Calculated properties

rVV10 run on 1T-NbSe2, +1.5% [1-100] uniaxial strain, lateral dimensions fixed finished: average nearest-neighbor distance ⟨dNN⟩ = 2.643 Å, distance from selenium to the closest atom in its first coordination shell = 2.643 Å, longest center-to-vertex distance in the Se coordination polyhedron = 2.650 Å
r²SCAN+D3(BJ) run on TiMoSSe3 (space group P3m1), +1.6% biaxial strain in the (0001) plane, other dimensions held finished: average nearest-neighbor distance ⟨dNN⟩ = 2.512 Å, distance from selenium to the closest atom in its first coordination shell = 2.548 Å, longest center-to-vertex distance in the Se coordination polyhedron = 2.578 Å
DFT (PBEsol) run on ZnBr3 (space group C2), in the HgBr3 lattice finished: average nearest-neighbor distance ⟨dNN⟩ = 2.430 Å, mean bond length between the Zn site and its 4 nearest neighbours = 2.417 Å
DFT (PBEsol) run on α-Li2O, -4.5% (110) biaxial strain, out-of-plane dimension fixed finished: average nearest-neighbor distance ⟨dNN⟩ = 1.901 Å, distance from oxygen to the closest atom in its first coordination shell = 1.901 Å, longest center-to-vertex distance in the O coordination polyhedron = 1.952 Å
r2SCAN meta-GGA run on CsI2 (space group C2/m), +2.25% shear, axes [010] and [100] finished: average nearest-neighbor distance ⟨dNN⟩ = 3.345 Å, distance from iodine to the closest atom in its first coordination shell = 2.883 Å, longest center-to-vertex distance in the I coordination polyhedron = 3.295 Å
r2SCAN meta-GGA run on Ru2Cu (space group P-6m2), in the Ru2Rh lattice finished: average nearest-neighbor distance ⟨dNN⟩ = 2.634 Å, mean bond length between the Cu site and its 12 nearest neighbours = 2.689 Å
r²SCAN+rVV10 run on CuO (space group Pca21), on the lattice of SnO finished: average nearest-neighbor distance ⟨dNN⟩ = 1.808 Å, mean bond length between the Cu site and its 3 nearest neighbours = 1.840 Å
r2SCAN meta-GGA run on CsRbLi2I4 (space group Imm2), +2% (100) biaxial strain, out-of-plane dimension fixed finished: average nearest-neighbor distance ⟨dNN⟩ = 3.055 Å, distance from cesium to the closest atom in its first coordination shell = 3.859 Å, longest center-to-vertex distance in the Cs coordination polyhedron = 4.878 Å
r2SCAN meta-GGA run on InAl3N2P2 (space group P3m1), on the lattice of GaAl3N2P2 finished: average nearest-neighbor distance ⟨dNN⟩ = 2.080 Å, mean bond length between the In site and its 4 nearest neighbours = 2.131 Å
r2SCAN meta-GGA run on γ-SrRh2As2, +3.6% [001] uniaxial strain, lateral dimensions fixed finished: average nearest-neighbor distance ⟨dNN⟩ = 2.637 Å, distance from arsenic to the closest atom in its first coordination shell = 2.457 Å, longest center-to-vertex distance in the As coordination polyhedron = 2.457 Å
r2SCAN meta-GGA run on Hg2Ag3 (space group C2/m), in the Au2Ag3 lattice finished: average nearest-neighbor distance ⟨dNN⟩ = 2.851 Å, mean bond length between the Hg site and its 12 nearest neighbours = 2.913 Å
r2SCAN meta-GGA run on In2SnPb (space group I-4m2), +2% uniaxial strain along [010], other dimensions held finished: average nearest-neighbor distance ⟨dNN⟩ = 3.376 Å, distance from indium to the closest atom in its first coordination shell = 3.376 Å, longest center-to-vertex distance in the In coordination polyhedron = 3.615 Å
r2SCAN meta-GGA run on CdZn3S3Se (space group R3m), in the MgZn3S3Se lattice finished: average nearest-neighbor distance ⟨dNN⟩ = 2.351 Å, mean bond length between the Cd site and its 4 nearest neighbours = 2.480 Å
r2SCAN meta-GGA run on TiGeO4 (space group I-4m2), -3.6% (110) biaxial strain, out-of-plane dimension fixed finished: average nearest-neighbor distance ⟨dNN⟩ = 1.854 Å, distance from titanium to the closest atom in its first coordination shell = 1.876 Å, longest center-to-vertex distance in the Ti coordination polyhedron = 1.979 Å
r²SCAN+rVV10 run on AlB3N4 (space group Pm), -1.5% [001] uniaxial strain, lateral dimensions fixed finished: average nearest-neighbor distance ⟨dNN⟩ = 1.536 Å, distance from nitrogen to the closest atom in its first coordination shell = 1.467 Å, longest center-to-vertex distance in the N coordination polyhedron = 1.625 Å
r2SCAN meta-GGA run on Be2C3 (space group Pnnm), +3.6% [010] uniaxial strain, lateral dimensions fixed finished: average nearest-neighbor distance ⟨dNN⟩ = 1.515 Å, distance from beryllium to the closest atom in its first coordination shell = 1.822 Å, longest center-to-vertex distance in the Be coordination polyhedron = 2.401 Å